Computed values

Calculations on non-crystalline Hf$_{0.85}$Si$_{0.1}$Ta$_{0.05}$O$_{2.025}$ with r2SCAN with HSE06's shift (remark: a learned potential made the glass) yield a computed E$_{g}$ (Tauc) of 5.335 eV and a n(633 nm) of 2.079.
With r2SCAN with HSE06's shift, we obtain for non-crystalline Bi$_{0.63}$Nb$_{0.25}$Al$_{0.12}$O$_{1.75}$ (remark: a learned potential made the glass) a computed E$_{g}$ (Tauc) of 3.736 eV and a n(633 nm) of 2.244.
Calculations on non-crystalline As$_{29}$Ge$_{28}$Se$_{20}$Te$_{23}$ with r2SCAN with HSE06's shift (remark: a learned potential made the glass; this method failed a lab check: Tauc gap, between like materials) yield a computed E$_{g}$ (Tauc) of 0.791 eV.
With r2SCAN with HSE06's shift, we obtain for amorphous Zr63Zn37 oxide (remark: a learned potential made the glass) a computed E$_{g}$ (Tauc) of 4.926 eV and a n(633 nm) of 2.137.
With r2SCAN with HSE06's shift, we obtain for non-crystalline Si$_{0.69}$Al$_{0.31}$O$_{x}$N$_{y}$ (N/(N+O) = 0.07) (remark: a learned potential made the glass) a computed E$_{g}$ (Tauc) of 6.319 eV and a n(633 nm) of 1.552.
Calculations on non-crystalline Si$_{0.55}$B$_{0.45}$O$_{1.775}$ with r2SCAN with HSE06's shift (remark: a learned potential made the glass) yield a computed E$_{g}$ (Tauc) of 8.089 eV and a n(633 nm) of 1.476.
Calculations on non-crystalline Si$_{0.59}$Mg$_{0.41}$O$_{1.59}$ with r2SCAN with HSE06's shift (remark: a learned potential made the glass) yield a computed E$_{g}$ (Tauc) of 6.056 eV and a n(633 nm) of 1.559.
With r2SCAN with HSE06's shift, we obtain for non-crystalline Zr$_{0.62}$Nb$_{0.38}$O$_{2.19}$ (remark: a learned potential made the glass) a computed E$_{g}$ (Tauc) of 4.409 eV and a n(633 nm) of 2.195.
Calculations on non-crystalline Ge$_{22}$Sb$_{12}$Se$_{66}$ with r2SCAN with HSE06's shift (remark: a learned potential made the glass; this method failed a lab check: Tauc gap, between like materials) yield a computed E$_{g}$ (Tauc) of 1.717 eV.
Calculations on non-crystalline Bi$_{0.1}$Te$_{0.9}$O$_{1.95}$ with r2SCAN with HSE06's shift (remark: a learned potential made the glass) yield a computed E$_{g}$ (Tauc) of 3.481 eV and a n(633 nm) of 2.219.
With r2SCAN with HSE06's shift, we obtain for non-crystalline Si$_{0.57}$Ge$_{0.2}$Y$_{0.13}$B$_{0.1}$O$_{1.885}$ (remark: a learned potential made the glass) a computed E$_{g}$ (Tauc) of 6.129 eV and a n(633 nm) of 1.576.
Calculations on non-crystalline Hf$_{0.38}$Zr$_{0.36}$Ta$_{0.26}$O$_{2.13}$ with r2SCAN with HSE06's shift (remark: a learned potential made the glass) yield a computed E$_{g}$ (Tauc) of 4.808 eV and a n(633 nm) of 2.159.
With r2SCAN with HSE06's shift, we obtain for non-crystalline Ge$_{34}$Se$_{53}$Sn$_{13}$ (remark: a learned potential made the glass; this method failed a lab check: Tauc gap, between like materials) a computed E$_{g}$ (Tauc) of 0.954 eV.
With r2SCAN with HSE06's shift, we obtain for non-crystalline Sn$_{0.64}$Ga$_{0.2}$Si$_{0.16}$O$_{1.9}$ (remark: a learned potential made the glass) a computed E$_{g}$ (Tauc) of 2.657 eV and a n(633 nm) of 1.951.
Calculations on non-crystalline Si$_{0.82}$Al$_{0.18}$O$_{1.91}$ with r2SCAN with HSE06's shift (remark: a learned potential made the glass) yield a computed E$_{g}$ (Tauc) of 7.107 eV and a n(633 nm) of 1.476.
Calculations on amorphous In69Zn21W10 oxide with r2SCAN with HSE06's shift (remark: a learned potential made the glass) yield a computed E$_{g}$ (Tauc) of 2.604 eV and a n(633 nm) of 2.106.